Calculated properties

DFT-PBEsol gives SiO$_{2}$ (silica) in P6$_{5}$22 a unit-cell edge length a of 7.333 angstrom, a c of 7.048 angstrom, a density of 1.824 g/cm³, a mean nearest-neighbour distance of 1.611 angstrom, a shortest center-to-vertex distance in the O coordination polyhedron of 1.611 angstrom and a longest center-to-vertex distance in the O coordination polyhedron of 1.611 angstrom. Experiment gives SiO2 (α) a density of 2.6 g/cm³.